compound, symmetry, theory, result
Bi4Au3AgSr2, P-4m2, r2SCAN+rVV10, R at λ = 450 nm 47 %; R at λ = 550 nm 49 %; R at λ = 633 nm 51 %; R at λ = 650 nm 51 %
Ti2Sc2O7, C2/m, HSE, calculated bandgap 5.44 eV
RhFeCa, Imma, r²SCAN, closest Fe–Fe contact distance 2.58 Å; shortest Fe–Rh bond length 2.63 Å; shortest Ca–Fe bond length 3.02 Å
In3MgBa, I4mm, r²SCAN, occupation n_5p per Ba atom 6.0; band center ε_5p − EF of occupied Ba states -14.02 eV; occupation n_5s per In atom 1.3; band center ε_5s − EF of occupied In states -5.30 eV; occupation n_5p per In atom 2.5; band center ε_5p − EF of occupied In states -2.32 eV
TlIF6, R-3m, r2SCAN shifted to the HSE06 gap + spin-orbit coupling, RI at 589 nm (polarization ⊥ c) 1.84; refractive index along the c axis at 589 nm 1.83
NbCu2YSr2O8, P4/mmm, r²SCAN, pressure coefficient of the band gap dE_g/dP 7.4 meV/GPa; calculated band-gap deformation potential dE_g/d ln V -1.04 eV; calculated V(∂Eg^dir/∂V) 0.35 eV; d ln μ/d ln V of the magnetic moment μ 0.35; hydrostatic bulk modulus 141 GPa
C11H11CaNO7, P-1, r2SCAN+rVV10, average QTAIM atomic volume of Ca 11.8 Å^3; average QTAIM atomic volume of C 8.7 Å^3; average QTAIM atomic volume of O 16.4 Å^3; average QTAIM atomic volume of N 11.6 Å^3; average QTAIM atomic volume of H 5.3 Å^3
InRu4Zr5, P4/mmm, r²SCAN, C11 315 GPa; C12 74.5 GPa; C13 117 GPa; C33 170 GPa; C44 68.6 GPa; C66 64.4 GPa
C16H16N6O12, P-1, r2SCAN+rVV10, occupation n_2p per N atom 2.5; centroid of the occupied N 2p PDOS (E_VBM = 0) -7.27 eV
Ba5PuN4F2, Amm2, r²SCAN, b-axis hole effective mass 2.2 mₑ; mh* (∥ c) 3.8 mₑ
U2CmO6, Cc, r2SCAN+U, absolute local spin moment on curium including SOC 6.27 μ_B; net spin moment μS from a spin-orbit calculation 9.63 μB per formula unit
orthorhombic perovskite NbSrO3, -, r²SCAN, unscreened free-carrier plasma energy ħω_p 4.65 eV; lowest-energy plasmon 2.22 eV; spectral width of the transmission window above the plasmon 2.72 eV; Q_LSP (−ε′/ε″) at 633 nm 3.6; solar absorptance of an opaque sample 36 %; daylight transmittance of a 10 nm film 97 %
MnPd2Te3, P21/m, r2SCAN+rVV10, occupation n_5p per Te atom 4.3; band center ε_5p − EF of occupied Te states -3.23 eV
Ru2Gd3Ge3, Cmcm, r²SCAN, average QTAIM atomic volume of Gd 18.5 Å^3; average QTAIM atomic volume of Ru 21.7 Å^3; average QTAIM atomic volume of Ge 21.7 Å^3
PbNa4Si2Se6, C2, r2SCAN+rVV10 shifted to the HSE06 gap, "photon energy at which the direct absorption coefficient reaches 1 μm⁻¹ 2.97 eV; calculated absorption threshold measured from the band-gap energy 0.25 eV; photon energy at which the direct absorption coefficient reaches 10 μm⁻¹ 3.38 eV; 589 nm absorption coefficient due to k-conserving transitions 0.00 per μm; ideal solar cell efficiency η (thickness L = 0.5 μm, direct absorption) 4.9 %"
Ga4Zn2Pd2Mg3, P-3m1, r²SCAN, shortest Pd–Ga bond length 2.53 Å; shortest Zn–Ga bond length 2.59 Å; shortest Mg–Ga bond length 2.78 Å